Calculated properties

## diamond cubic silicon in Fd-3m, Pt on a lattice site next to S on a lattice site, total spin moment of 0 μB in the +2 charge state and 1 μB in the +1 charge state
DFT-HSE06 results
mass-weighted displacement ΔQ between the charge states (+2/+1): 1.47 amu^½ Å
largest displacement of an atom between the charge states (+2/+1): 0.10 Å

## corundum (alumina), La substitutional on Al next to a Zr substitutional on Al, charge -1, spin 1, about C1 symmetry, nucleus: Al with 6 O at 1.85 to 2.01 Å, 3.47 Å from the atom with the most spin
r2SCAN on HSE06 geometries results
quadrupole coupling eQVzz/h of ²⁷Al: -5.71 MHz
net spin on the atom (in its Voronoi cell): 0.003 electrons

## α-cristobalite SiO2(101) with 4.9 single silanols per nm², etch step (*O)3SiF + SF4(g) → (*O)2SiF2 + *OSF3 (SF4 breaking the Si-O back bond), 1.63 nm² cell
HSE06-D3(BJ)//r2SCAN+rVV10 results
remark: not checked against measurements
reaction energy (from the separated reactants to the product, at the best site found): 0.27 eV

## fluorinated anatase TiO2(101), with 10.3 F per nm², reaction TiI* + 3 F* → Ti vacancy + TiF3I(g) at a top Ti atom (originally bonded to 4 O and 2 F), cell area 1.16 nm²
RPBE//r2SCAN+rVV10 results
remark: not checked against measurements
desorption energy of the etch product: 1.13 eV

## amorphous gallium zinc oxide with an atomic Ga:Zn ratio of 2:1, O atom (bonded to 2 Ga and 1 Zn; 3.06 Å from the defect) at interstitial H (charge +1; as a hydroxyl; nearest metals Ga at 2.3 Å, Zn at 2.6 Å, Zn at 2.6 Å, Ga at 3.0 Å and Zn at 3.3 Å)
LAK on r2SCAN geometries results
remark: such values missed their lab check; a learned potential made the glass
quadrupole coupling C_Q of ¹⁷O: 4.45 MHz

## platinum dialuminide in Fm-3m, P at an interstitial site, ground-state site, P displaces host Pt from its site, 8-fold Al coordination, ejected Pt off the lattice
DFT-r2SCAN results
vibrational energy ħω of P in the fixed host (lowest of three modes): 28 meV
vibrational energy ħω of P in the fixed host (middle of three modes): 28 meV
vibrational energy ħω of P in the fixed host (highest of three modes): 30 meV

## amorphous gallium zinc oxide with an atomic Ga:Zn ratio of 1:2, O atom (neighbours Zn at 1.93 Å (which has 4 O), Zn at 1.98 Å (4 O), Zn at 2.05 Å (5 O), Zn at 2.15 Å (4 O); 2.5 Å from the defect) at interstitial H (charge -1; as H on metal; nearest metals Zn at 1.6 Å, Zn at 1.7 Å, Zn at 2.0 Å, Zn at 2.7 Å and Zn at 3.4 Å)
LAK on r2SCAN geometries results
remark: such values missed their lab check; a learned potential made the glass; usually not the lowest form at this charge
quadrupole coupling C_Q of ¹⁷O: -2.94 MHz
field-gradient asymmetry η: 0.89

## reaction Ru(dmbd)(CO)3* → Ru(CO)3* + dmbd* on Ru(10-15) precovered with 11.8 H per nm², 1.69 nm² cell, dmbd: 2,3-dimethylbutadiene
harmonic transition-state theory on RPBE//rev-vdW-DF2 results
remark: DFT didn't follow the whole path; may be too fast, as any rise to the separated fragments isn't counted
log10 of the reaction probability per collision from the gas (300 °C, if the layer doesn't block it): -20.5

## monoclinic hafnium oxide, C substitutional on O next to a Lu substitutional on Hf, charge 0, spin 1/2, on the O site with 3 Hf at a mean 2.08 Å, about C1 symmetry, nucleus: C with 1 O at 1.47 Å and 2 Hf at 2.14 to 2.22 Å, part of the defect and with the most spin
PBEsol on HSE06 geometries results
isotropic ¹³C hyperfine coupling a: 62.7 MHz
axial ¹³C hyperfine coupling b (A∥ = a + 2b): 58.5 MHz
net spin on the atom (in its Voronoi cell): 0.660 electrons

## reaction TiCpCl3* → Ti(cyclo[CCHCHCHCH])Cl3* + H* on Si-terminated C54-TiSi2(111) precovered with 8.8 Si per nm², A = 1.36 nm²
harmonic transition-state theory on r2SCAN+rVV10//rev-vdW-DF2 results
remark: the same calculation in rev-vdW-DF2 missed its lab check on clean surfaces' barriers; the barrier may be far too high, as the top wasn't joined to the reactant; no saddle, as the path falls straight to the products; may be too fast, as any rise to the separated fragments isn't counted
log10 of the forward rate constant in s⁻¹ (200 °C): 2.9
log10 of the forward rate constant in s⁻¹ (300 °C): 4.5
log10 of the forward rate constant in s⁻¹ (400 °C): 5.7
log10 of the reaction probability per collision from the gas (300 °C): -7.9

## SiH4* → SiH3* + H* step on Si-terminated NiSi2(111) at a CH2CHCH2 precoverage of 5.2 nm⁻², A = 1.15 nm²
optB88-vdW//rev-vdW-DF2 results
remark: the same calculation in rev-vdW-DF2 missed its lab check on clean surfaces' barriers; the layer has a lower arrangement that the search missed; the surface itself rearranges; the search may have missed a lower arrangement of the layer; it binds differently on the clean surface
energy of the transition state less that on the clean surface, both relative to the gas: 0.55 eV

## SiH3CH3* → SiH2CH3* + H* on Co/Si-terminated CoSi(100) with 0.6 iPr-dad per nm², 1.56 nm² cell, iPr-dad: 1,4-diisopropyl-1,4-diazabutadiene
r2SCAN+rVV10//rev-vdW-DF2 results
remark: the same calculation in rev-vdW-DF2 missed its lab check on clean surfaces' barriers; the slab's lower magnetic state isn't used
energy of the transition state relative to the gas-phase reactant: -1.19 eV

## SiO2/4H-SiC(11-20) stack, Si atom (bonded to 2 O at 1.76 to 1.79 Å, 1 C at 1.81 Å and 1 Si at 2.31 Å; 2.6 Å from the defect's centre; 0.8 Å into the amorphous SiO2 from the interface) at Si on C's site (charge +2; 0.3 Å into the 4H-SiC from the interface) in a stack
HSE06 ΔSCF results
remark: atoms' shifts narrowly missed their lab check; one small model of the interface; includes a wider rearrangement of the stack; atoms move off their sites; the frozen core made Si's shifts 12% too large in test molecules; not converged with the cell's size
core-level Si 2p binding-energy shift (relative to the same atom without the defect): 1.68 eV

## SiO2 on Si0.5Ge0.5(001) pseudomorphic to Si, Si dangling bond (backed by two Si and one Ge, a model of the Pb1 centre) near the interface, 1.0 Å into the Si0.5Ge0.5 from interface 1, total charge 0, reaction: Si-H → H in one of that atom's back bonds
RPBE results
remark: one path at one site in one model; the end is hardly a minimum; the same calculation in HSE06 missed its lab check
reverse barrier: 0.01 eV
reaction energy (final less initial state): 1.76 eV

## the reaction SiHCl3* → SiCl3* + H* on Si-terminated tetragonal MoSi2(112) precovered with 8.1 Cl per nm², 1.24 nm² cell
harmonic transition-state theory on optB88-vdW//rev-vdW-DF2 results
remark: the same calculation in rev-vdW-DF2 missed its lab check on clean surfaces' barriers; the surface itself rearranges; the layer has a lower arrangement that the search missed; the layer rearranges into a higher form than its reference, and a lower one may exist; may include a further rebuilding of the surface; may be too fast, as any rise to the separated fragments isn't counted
log10 of the forward rate constant in s⁻¹ (200 °C): -13.8
log10 of the forward rate constant in s⁻¹ (300 °C): -9.3
log10 of the forward rate constant in s⁻¹ (400 °C): -6.1

## NbSi2 in P6222, Sb on Nb's site
optB86b-vdW on r2SCAN geometries results
remark: not checked against measurements
solution energy (against bulk Sb and bulk Nb): 5.56 eV